Formula, Case, Functional, Remark, Result
gas-phase reaction CoCp(CO) + SiH3NHSiH3 → CoH(N(SiH3)2)Cp(CO), second reactant: a molecular model of an imide bridge; surface modeled: silicon nitride, PW6B95-D3(BJ)//ωB97X-D3(BJ), not checked against measurements, "activation enthalpy at 298 K (from separated reactants, singlet path) 82.7 kJ/mol"
vapor-phase SiF2 insertion into a bond of Zn(CH3)2 producing Zn(SiF2CH3)(CH3), -, PBE0-D3(BJ)//ωB97X-D3(BJ), the same calculation in ωB97M-V missed its lab check on activation energies, "activation enthalpy at 298 K (from separated reactants, singlet path) -14.6 kJ/mol"
gas-phase reaction SnMe3(NiPr2) → SnHMe3 + iPrN=CMe2, -, ωB97M-V//PBE0-D3(BJ), not checked against measurements, activation enthalpy at 298 K (one step) 234.6 kJ/mol; Gibbs energy of activation at 298 K and 1 bar (one step) 237 kJ/mol; Gibbs energy of activation at 500 K and 1 bar (one step) 238 kJ/mol; Gibbs energy of activation at 700 K and 1 bar (one step) 239 kJ/mol
gas-phase reaction SiH2(NMe2)2 + NH3 → SiH(NH2)(NMe2)2 + H2, -, ωB97M-V//PBE0-D3(BJ), not checked against measurements; the barrier from the reactants' complex may be much higher, "activation enthalpy at 298 K (one step, from separated reactants) 142.6 kJ/mol; Gibbs energy of activation at 298 K and 1 bar (one step, from separated reactants) 192 kJ/mol; Gibbs energy of activation at 500 K and 1 bar (one step, from separated reactants) 225 kJ/mol; Gibbs energy of activation at 700 K and 1 bar (one step, from separated reactants) 259 kJ/mol"
gas-phase reaction Si(CH3)3(OCH3) + Si(OH)(NH2)3 → Si(CH3)3(OSi(NH2)3) + CH3OH, second reactant: a molecular model of a silanol on nitride; surface modeled: silicon nitride, r²SCAN-D4//ωB97X-D3(BJ), not checked against measurements, "activation enthalpy at 298 K (from separated reactants, singlet path) 99.7 kJ/mol"
gas-phase formation of SiH2ClI and HI from SiH2I2 and HCl by protonolysis, -, PBE0-D3(BJ)//ωB97X-D3(BJ), the same calculation in ωB97M-V missed its lab check on activation energies, "activation enthalpy at 298 K (from separated reactants, singlet path) 126.2 kJ/mol"
gas-phase reaction Mo(NtBu)2(NMe2)2 + H2 → Mo(NtBu)2H(NMe2) + HNMe2, -, ωB97M-V//PBE0-D3(BJ), not checked against measurements, "activation enthalpy at 298 K (one step, from separated reactants) 123.2 kJ/mol; Gibbs energy of activation at 298 K and 1 bar (one step, from separated reactants) 161 kJ/mol; Gibbs energy of activation at 500 K and 1 bar (one step, from separated reactants) 187 kJ/mol; Gibbs energy of activation at 700 K and 1 bar (one step, from separated reactants) 214 kJ/mol"
gas-phase reaction Ti(N(CH3)2)3Cp → Ti(CH3NCH2)(N(CH3)2)Cp + HN(CH3)2, -, r²SCAN-D4//PBE0-D3(BJ), the same calculation in ωB97M-V missed its lab check on main-group barriers; the saddle lies below the separated products, activation enthalpy at 298 K (one step) 109.5 kJ/mol
gas-phase reaction TaCl4(NHiPr) → TaCl4(NH2) + propene, -, r²SCAN-D4//PBE0-D3(BJ), not checked against measurements, activation enthalpy at 298 K (one step) 226.6 kJ/mol
gas-phase reaction AlMe2(NEtMe) → AlMe2(NHMe) + C2H4, -, ωB97M-V, not checked against measurements, activation enthalpy at 298 K (one step) 293.9 kJ/mol; Gibbs energy of activation at 298 K and 1 bar (one step) 292 kJ/mol; Gibbs energy of activation at 500 K and 1 bar (one step) 290 kJ/mol; Gibbs energy of activation at 700 K and 1 bar (one step) 288 kJ/mol; activation entropy at 298 K and 1 bar (one step) 7 J/(mol K)
gas-phase reaction Hf(NHMe)(NMe2)3 → HfH(NMe2)3 + HN=CH2, -, ωB97M(2)//PBE0-D3(BJ), not checked against measurements; the saddle lies below the separated products, activation enthalpy at 298 K (one step) 176.2 kJ/mol
gas-phase reaction Si(CH3)3(NHSi(CH3)3) + C6H5OH → Si(CH3)3(OC6H5) + Si(CH3)3(NH2), "second reactant: a molecular model of a phenolic hydroxyl; surface modeled: an oxidised carbon mask, or a resist", PBE0-D3(BJ)//ωB97X-D3(BJ), "not checked against measurements; part of the path wasn't followed, so the barrier may be higher", "activation enthalpy at 298 K (from separated reactants, singlet path) 73.0 kJ/mol"